Relaxed structures from a DFT study of anatase TiO2 with 2 La for Ti and 1 W for Ti in 16 formula units; lowest arrangement found, stress-free

They can include metastable forms, forms that only their symmetry keeps from distorting, and reference structures, such as a clean host or a free molecule. Many lattices were held, and may come from another functional. Learned potentials proposed many of the starting structures, and made any amorphous part.

A crystal, started in the anatase structure (2 La, 32 O, 13 Ti and 1 W atoms), loosely relaxed in PBEsol with the lattice free:
48
Lattice="7.6164 -0.0043 -0.4102 -0.0044 7.4183 0.0026 -0.5126 0.0032 10.2735" pbc="T T T"
O 7.371 1.861 0.017
O 3.589 5.575 0.206
O 3.675 1.867 0.279
O 0.11 5.574 0.361
O 3.823 0.001 1.829
O 3.824 3.729 1.832
O 5.882 5.573 1.829
O 0.06 0.024 1.979
O 0.058 3.708 1.978
W 4.165 5.575 2.21
Ti 3.721 1.865 2.313
Ti 0.376 5.573 2.438
Ti -0.106 1.868 2.451
O 5.606 1.86 2.627
O 2.2 5.573 2.708
O 1.806 1.866 2.836
O 4.492 5.578 3.999
O 3.727 1.855 4.248
O 0.201 5.575 4.217
O -0.089 1.878 4.448
Ti 5.644 1.862 4.647
Ti 1.798 1.867 4.821
La 2.46 5.578 5.203
O 5.561 0.365 5.646
O 5.527 3.37 5.646
La 6.47 5.567 5.602
O 1.773 0.334 5.796
O 1.787 3.397 5.797
O 4.57 5.61 6.981
O 1.047 5.574 7.164
Ti 4.926 0.021 7.624
O 0.769 1.867 7.63
O 4.775 1.857 7.608
Ti 4.92 3.624 7.616
Ti 1.125 0.093 7.791
Ti 1.125 3.645 7.795
O 6.828 3.982 7.851
O 6.828 7.152 7.858
O 3.024 3.769 8.126
O 3.01 7.405 8.137
O 5.033 3.802 9.571
O 5.028 7.334 9.569
O 1.21 0.114 9.736
O 1.214 3.624 9.728
Ti 6.94 3.755 9.862
Ti 6.936 7.397 9.873
Ti 3.103 0.033 10.015
Ti 3.116 3.712 10.012

A crystal, started in the anatase structure (2 La, 32 O, 13 Ti and 1 W atoms), loosely relaxed in PBEsol with the lattice free:
48
Lattice="7.5363 -0.0074 0.0812 -0.0074 7.5945 0.0003 0.0975 0.0004 10.3733" pbc="T T T"
O 3.612 1.927 0.203
O 3.432 5.727 0.319
O 7.372 5.713 0.253
O 7.095 1.92 0.391
O 0.419 0.181 1.717
O 0.429 3.663 1.721
O 4.155 3.954 1.753
O 4.177 7.486 1.766
Ti 7.548 1.917 2.309
Ti 3.906 5.722 2.328
La 3.863 1.922 2.64
La 0.138 5.718 2.636
O 6.132 1.921 3.439
O 2.429 5.725 3.396
O 1.583 1.918 3.513
O 5.397 5.706 3.482
O 0.072 5.718 4.948
O 3.787 1.917 5.012
W 1.807 1.92 5.418
Ti 2.152 5.719 5.428
Ti 5.805 5.71 5.417
Ti 5.617 1.912 5.549
O 7.569 1.913 5.637
O 3.849 5.715 5.586
O 5.718 0.023 5.84
O 1.956 0.057 5.773
O 1.954 3.783 5.771
O 5.714 3.805 5.842
O 2.067 1.919 7.391
O 5.522 1.912 7.442
O 1.789 5.717 7.413
O 5.864 5.711 7.448
Ti 5.692 3.855 7.821
Ti 5.689 7.574 7.822
Ti 1.928 3.86 7.871
Ti 1.922 7.588 7.871
O 3.803 3.923 8.224
O 3.799 7.482 8.228
O 7.572 0.15 8.281
O 7.568 3.659 8.282
O 1.897 0.082 9.761
O 1.891 3.774 9.761
O 5.664 3.899 9.792
O 5.659 7.53 9.792
Ti 3.815 3.761 10.232
Ti 3.809 7.546 10.234
Ti 7.532 3.795 10.268
Ti 7.533 7.572 10.273

A crystal, started in the anatase structure (2 La, 32 O, 13 Ti and 1 W atoms), relaxed in PBEsol with the lattice free:
48
Lattice="7.6968 0.001 0.016 0.0009 7.5311 0.0331 0.0198 0.053 10.3256" pbc="T T T"
O 3.844 1.792 0.126
La 7.693 3.837 0.078
O 7.686 6.071 0.911
O 7.681 1.531 0.968
O 3.858 4.118 1.7
O 3.844 7.106 1.719
La 3.851 1.841 2.39
O 7.692 3.74 2.46
Ti 3.847 5.612 2.733
W 7.695 1.794 2.968
Ti 7.694 5.581 2.979
O 7.697 7.539 3.048
O 1.93 5.607 3.229
O 5.761 5.613 3.24
O 1.81 2.007 3.329
O 5.881 2.006 3.358
O 3.842 5.726 4.75
O 7.7 1.974 4.92
O 7.695 5.553 4.856
O 3.835 1.818 4.962
Ti 1.951 5.663 5.224
Ti 5.711 5.667 5.233
Ti 1.967 1.898 5.354
Ti 5.648 1.901 5.36
O 2.007 3.795 5.627
O 5.706 3.797 5.637
O 1.862 7.527 5.667
O 5.827 7.529 5.673
O 1.847 1.874 7.244
O 5.863 1.872 7.249
O 1.98 5.683 7.231
O 5.736 5.686 7.239
Ti 2.043 3.784 7.638
Ti 5.929 3.789 7.64
Ti 1.933 7.51 7.713
Ti 5.819 7.512 7.716
O 3.856 3.759 7.89
O 0.016 3.884 7.919
O 3.855 0.109 8.024
O 7.709 7.452 8.183
O 2.044 3.641 9.537
O 5.696 3.633 9.52
O 1.89 0.073 9.648
O 5.827 0.077 9.655
Ti 3.871 3.927 9.91
O 3.871 5.681 9.912
Ti 3.86 7.577 10.001
Ti 7.704 7.58 10.176

A crystal, started in the anatase structure (2 La, 32 O, 13 Ti and 1 W atoms), relaxed in r2SCAN+rVV10 with the lattice free:
48
Lattice="7.698 0.0018 0.0184 0.0017 7.5339 0.0459 0.023 0.0705 10.3378" pbc="T T T"
O 3.844 1.789 0.117
La 7.695 3.859 0.092
O 7.687 6.098 0.945
O 7.682 1.539 0.988
O 3.861 4.12 1.703
O 3.846 7.095 1.721
La 3.853 1.83 2.391
O 7.695 3.754 2.484
Ti 3.849 5.609 2.743
O 7.699 0.023 3.047
W 7.697 1.799 2.991
Ti 7.696 5.583 3
O 1.933 5.616 3.246
O 1.809 2.023 3.34
O 5.763 5.624 3.259
O 5.886 2.023 3.369
O 3.844 5.752 4.769
O 7.702 1.996 4.937
O 7.698 5.555 4.879
O 3.837 1.819 4.984
Ti 1.954 5.681 5.242
Ti 5.71 5.686 5.253
Ti 1.972 1.915 5.365
Ti 5.652 1.919 5.373
O 2.02 3.808 5.639
O 5.697 3.81 5.651
O 1.851 7.542 5.685
O 5.841 7.544 5.691
O 1.841 1.884 7.254
O 5.877 1.882 7.26
O 1.998 5.695 7.252
O 5.728 5.698 7.261
Ti 2.041 3.792 7.65
Ti 5.932 3.798 7.653
Ti 1.932 7.521 7.732
Ti 5.826 7.523 7.737
O 3.86 3.751 7.905
O 0.021 3.9 7.917
O 3.859 0.131 8.028
O 7.714 7.454 8.209
O 5.703 3.646 9.535
O 2.046 3.657 9.551
O 1.891 0.09 9.659
O 5.833 0.095 9.667
Ti 3.876 3.938 9.919
O 3.876 5.695 9.911
Ti 3.864 7.591 10.017
Ti 7.707 0.08 10.166

A crystal, started in the anatase structure (2 La, 32 O, 13 Ti and 1 W atoms), relaxed in LDA with the lattice free:
48
Lattice="7.6074 -0.0007 0.0112 -0.0008 7.4674 0.0585 0.0133 0.0876 10.2616" pbc="T T T"
O 3.803 1.76 0.13
La 0 3.866 0.065
O 7.598 6.066 0.949
O 7.596 1.557 0.954
O 3.807 4.056 1.7
O 3.797 7.016 1.711
La 3.801 1.786 2.38
O 7.601 3.746 2.438
Ti 3.8 5.538 2.735
W 7.603 1.831 2.935
O 7.605 0.043 2.993
Ti 7.602 5.582 2.961
O 1.906 5.568 3.227
O 5.691 5.572 3.234
O 1.792 2.05 3.325
O 5.805 2.046 3.34
O 3.796 5.699 4.737
O 7.602 5.536 4.845
O 3.793 1.812 4.93
O 7.604 1.983 4.891
Ti 1.926 5.639 5.215
Ti 5.655 5.641 5.221
Ti 1.955 1.907 5.322
Ti 5.607 1.911 5.328
O 1.982 3.784 5.611
O 5.631 3.786 5.618
O 1.831 7.487 5.658
O 5.763 7.488 5.662
O 1.813 1.877 7.205
O 5.802 1.875 7.209
O 1.958 5.652 7.206
O 5.656 5.653 7.211
Ti 1.974 3.763 7.602
Ti 5.816 3.768 7.606
Ti 1.897 7.465 7.683
Ti 5.729 7.466 7.686
O 3.812 3.745 7.863
O 0.014 3.894 7.886
O 3.808 0.124 7.965
O 7.612 7.402 8.156
O 2.009 3.58 9.487
O 5.63 3.583 9.478
O 1.865 0.105 9.588
O 5.753 0.104 9.593
Ti 3.819 3.873 9.862
O 3.814 5.639 9.865
Ti 3.808 7.508 9.969
Ti 7.61 0.12 10.072
